Simulation summary

## AlVO4 (F-43m), Al-site Cd (Cd_Al), 1/8 substitution
BEEF-vdW results
remark: doubtful: it includes the strain energy of another functional's geometry
ΔE_sub: 6.79 eV

## monoclinic WO3 (P21/c), W-site Pd (Pd_W) (site 1 of 2), 1/8 substitution
r2SCAN results
remark: doubtful: it includes the strain energy of another functional's geometry
ΔE_sub: 12.14 eV

## Cd4Zn3SeTe6 (R3m), Te-site P (P_Te) (site 3 of 6), 1/18 substitution
r2SCAN+rVV10 results
remark: doubtful: it includes the strain energy of another functional's geometry
ΔE_sub: 1.31 eV

## TiNb6Ga (Amm2), Ti-site Mn (Mn_Ti), 1/4 substitution
r2SCAN+rVV10 results
ΔE_sub: 0.88 eV

## Ti2GaC MAX phase, C-site B (B_C), 1/8 substitution
PET-OMat-S (machine-learned potential) results
ΔE_sub: 1.33 eV

## Sc3HfPd4 (R-3m), Zr substituting for Hf, 1 in 4
HSE06 results
ΔE_sub: 0.09 eV

## SrTa4O11 (P6322), Ta-site Pb (Pb_Ta) (site 2 of 2), 1/8 substitution
HSE06 results
remark: doubtful: it includes the strain energy of another functional's geometry
ΔE_sub: 10.36 eV

## Hf5Zr3C8 (P3m1), W substituting for Zr (site 2 of 3), 1 in 9
HSE06 results
remark: doubtful: it includes the strain energy of another functional's geometry
ΔE_sub: 2.27 eV

## Ir4CuAl5 (P4/mmm), Cu-site Au (Au_Cu), 1/4 substitution
r2SCAN+rVV10 results
ΔE_sub: 0.20 eV

## L21 MnRh2Al, Mn-site Co (Co_Mn), 1/8 substitution
r2SCAN results
ΔE_sub: 0.70 eV

## Te2Br (Pnma), I substituting for Br (site 2 of 2), 1 in 16
LDA results
remark: doubtful: it includes the strain energy of another functional's geometry
ΔE_sub: 0.26 eV

## cubic Nb3Sn, Nb-site Li (Li_Nb), 1/24 substitution
SOGGA results
remark: doubtful: it includes the strain energy of another functional's geometry
ΔE_sub: 0.59 eV

## wurtz-kesterite Li2ZnGeSe4, Se-site Sb (Sb_Se) (site 3 of 4), 1/16 substitution
r2SCAN+rVV10 results
ΔE_sub: 2.41 eV

## ordered W0.5Mo0.5O2 (C2/m), Mo-site Sb (Sb_Mo), 1/6 substitution
PBEsol results
ΔE_sub: 3.92 eV

## PdAuSn4 (P4/mmm), Sn-site Sb (Sb_Sn), 1/16 substitution
r2SCAN results
ΔE_sub: 0.26 eV

## Sr3Ca2Sb3 (P63/mcm), Ca-site Ba (Ba_Ca), 1/8 substitution
HSE06 results
remark: doubtful: it includes the strain energy of another functional's geometry
ΔE_sub: -0.01 eV